Simulation summary

MoP₂(100) slab (No. 12), 14.7 Å film
functional: GGA-PBE
remark: doubtful: it includes the strain energy of another functional's geometry
E_surf: 1.52 J/m2

T′-phase La₂CuO₄(100) slab, 8.0 Å film
functional: MACE-MPA-0 (machine-learned potential)
E_surf: 0.87 J/m2

rock-salt NbC(001) slab (No. 225), 11.2 Å film
functional: GGA-PBE
E_surf: 1.43 J/m2
measured: NbC (Fm-3m): mean surface energy 2.35 J/m²

L10 FePt(110) slab, 5.7 Å film
functional: MACE-MPA-0 (machine-learned potential)
E_surf: 2.06 J/m2

Pb₃S₂Se(11-20) slab (No. 164), 8.4 Å film
functional: GGA-PBE
E_surf: 0.32 J/m2

α-NaVO₃(001) slab, 5.5 Å film
functional: GGA-PBEsol
E_surf: 0.36 J/m2

InAlO₃(100) slab (No. 12), 18.9 Å film
functional: WC
remark: doubtful: it includes the strain energy of another functional's geometry
E_surf: 0.58 J/m2

RuAl2Co (Fm-3m), (110) surface, 8.2 Å film
functional: GGA-PBEsol
E_surf: 2.56 J/m2